With HSE12s, we obtain for a (010) slab of NiCu5Al6 [Cmmm, No. 65] (12.3 Å slab) (remark: doubtful: it includes the strain energy of another functional's geometry) a surface formation energy of 0.73 J m-2.